| Compound | Case | Method | Remark | Relative TS energy ΔE<sub>TS</sub> (w.r.t. the gas-phase reactant and guest-free glass) [eV] | Activation energy E<sub>a</sub> from the lowest-energy pre-reaction state at the bond [eV] |
|---|---|---|---|---|---|
| amorphous phase of HfO<sub>2</sub> | reaction Hf-O + H2O → Hf-OH + H-O of one molecule with one Hf-O bond, at one 1.92 Å bond picked for a low transition state and for a low product, with the attacked Hf bonded to 7 O, and the leaving O to 2 Hf at an angle of 113° to the bond | r²SCAN+rVV10 | barely checked against measurements; a learned potential made the glass; other bonds change too; probably about 0.2 eV too low, to judge by coupled cluster on molecules; the search is unsure in glasses with a metal; the attacked bond doesn't fully break | -1.12 | 0.21 |